First-principles data

Si in Fd-3m, cleavage through a sheet of N on Si sites in the (111) plane, 1.95 N per nm² or 1 per 4 primitive cells of the plane, neutral cell, cut between atomic planes 2.36 Å apart, with N in the crystal before cleaving; DFT (r2SCAN) (remark: on a k-mesh that may miss the band edges); calculated E_g (including defect states, if any): 0.00 eV
an isolated pair of neutral Tc and Bi atoms, lowest electronic state found, relative to the separate atoms; scalar-relativistic r2SCAN (remark: not checked against measurements); pair interaction energy at an interatomic distance of 0.9 Å: 480.7 eV; pair interaction energy at an interatomic distance of 1 Å: 307.6 eV; pair interaction energy at an interatomic distance of 1.1 Å: 201.5 eV
dipolar dissociation (DD) channel e⁻ + PdI₂ → I⁻ + [PdI]⁺ + e⁻ (gas phase); CCSD(T)//ωB97X-D3(BJ) (remark: not checked against measurements; a ground state's spin is unsure); 0 K thermochemical threshold energy: 7.45 eV
gaseous GeO(OH), name: hydroxooxogermanium; ωB97X-D3(BJ); ω_harm (mode 1 of 6, numbered by increasing wavenumber): 173 cm-1; ω_harm (mode 2 of 6, numbered by increasing wavenumber): 395 cm-1; ω_harm (mode 3 of 6, numbered by increasing wavenumber): 693 cm-1; ω_harm (mode 4 of 6, numbered by increasing wavenumber): 723 cm-1; ω_harm (mode 5 of 6, numbered by increasing wavenumber): 880 cm-1; ω_harm (mode 6 of 6, numbered by increasing wavenumber): 3839 cm-1
wurtzite Al₀.₇₅Sc₀.₂₅N with zirconium substituted on 6.25% of cation sites and a compensating cation-vacancy concentration of 2.08% of cation sites, (0001)-oriented film at 0% biaxial strain, single Al₃₂Sc₁₂Zr₃N₄₈ special quasirandom structure, monodomain; r2SCAN+rVV10 (remark: this method missed its lab check); clamped-film piezoelectric coefficient d33,f along the film normal: 12.25 pm/V
the gas-phase reaction Hf(nPr)(NMe2)3 → Hf(NMe2)3 + nPr; PBE0-D3(BJ) (remark: not checked against measurements); bond dissociation enthalpy, ΔH_298: 301.5 kJ mol⁻¹; reaction entropy at 298 K and 1 bar: 194 J/(mol K)
Be-substituted m-phase HfO₂ (P21/c) with a Be cation fraction of 3.12% and a compensating O-vacancy fraction of 1.56%, Hf₃₁BeO₆₃ SQS supercell, one configuration, matched to the polar phase's (111) plane at 0% biaxial strain, own lowest-energy orientation; r2SCAN+rVV10 (remark: the monoclinic phase is strongly distorted); effective coordination number of Be: 3.0; mean bond length around Be: 1.564 Å; effective coordination number of Hf: 6.2; mean bond length around Hf: 2.109 Å; effective coordination number of O: 3.1; mean bond length around O: 2.086 Å
aluminum(553) slab in Fm-3m, cubic, miscut from (111), without reconstruction; LDA on rescaled PBEsol geometries (remark: not checked against measurements); work function: 4.22 eV; vs expt.: Al (Fm-3m): work function 4.26 eV